Computed values

At the r2SCAN meta-GGA level, B2 CoFe shows a tensile strain at the peak stress of 20 % and an ideal tensile strength along a cube axis of 21.81 GPa.
According to r2SCAN meta-GGA, tetragonal MoTl2Cl6 (space group I4/mmm) has a tensile strain at the peak stress of 7 % and an ideal tensile strength along a cube axis of 1.15 GPa.
According to r2SCAN meta-GGA, kusachiite (CuBi2O4) has a tensile strain at the peak stress of 28 % and an ideal tensile strength along c of 16.5 GPa.
At the r2SCAN+U level, Ba3V2O7 (space group I4/mmm) shows a tensile strain at the peak stress of 6 % and an ideal tensile strength along c of 4.80 GPa.
According to r2SCAN meta-GGA, tetragonal Al3Os2 (space group I4/mmm) has a tensile strain at the peak stress of 16 % and an ideal tensile strength along c of 18.7 GPa.
According to r2SCAN meta-GGA, 2H-FeCuO2 has a tensile strain at the peak stress of 20 % and an ideal tensile strength along c of 44.7 GPa.
According to r2SCAN meta-GGA, Zr5Au3 (space group P4/mmm) has a tensile strain at the peak stress of 32 % and an ideal tensile strength along c of 15.4 GPa.
According to r2SCAN meta-GGA, EuCu3Fe4O12 (space group Im-3) has a tensile strain at the peak stress of 16 % and an ideal tensile strength along a cube axis of 19.7 GPa.
At the r2SCAN meta-GGA level, cubic Ga2Sc6O (space group Fm-3m) shows a tensile strain at the peak stress of 28 % and an ideal tensile strength along a cube axis of 15.38 GPa.